| Formula | Space group | Case | Method | Remark | C_Q(⁹¹Zr) [MHz] | EFG asymmetry (V_xx − V_yy)/V_zz | net spin within the atom's Voronoi cell [electrons] | s-projected spin magnetization within the atom's PAW sphere [electrons] | Site-projected net spin of p character (PAW sphere) [electrons] | d contribution to the site's PAW-sphere spin magnetisation [electrons] |
|---|---|---|---|---|---|---|---|---|---|---|
| monoclinic ZrO2 | P21/c | Al on Zr's site next to La on Zr's site, charge -1, spin 1/2, about C1 symmetry, nucleus: Zr with 7 O at 2.03 to 2.36 Å, 2.15 Å from the atom with the most spin | HSE06 | this charge is never the stable one | -39.4 | 0.53 | -0.019 | -0.003 | -0.001 | -0.015 |
| ordered Hf0.5Zr0.5O2 | Pc | Sr substituting for Hf complexed with W substituting for Hf, polar orthorhombic phase, Hf and Zr in alternate (001) planes, charge +1, spin 1/2, about C1 symmetry, nucleus: Zr with 7 O at 2.02 to 2.33 Å, 2.1 Å from the atom with the most spin | HSE06 | this charge is never the stable one | -18.6 | 0.40 | -0.013 | -0.003 | -0.001 | -0.010 |